Computed values

BiGaO3 (P21/c, no. 14), (001) surface, 7.5 Å slab | mBEEF (remark: doubtful: it includes the strain energy of another functional's geometry) | surface energy γ 0.38 J m-2
BaPdSbO6 (P312), (11-20) surface, 10.5 Å film | BLYP (remark: doubtful: it includes the strain energy of another functional's geometry) | surface energy γ 0.82 J m-2
CaWF6 (Fm-3m), (110) surface, 8.9 Å film | r2SCAN meta-GGA | surface energy γ 0.45 J m-2
CoPTe (Pca21, no. 29), (100) surface, 8.7 Å slab | r2SCAN meta-GGA | surface energy γ 0.83 J m-2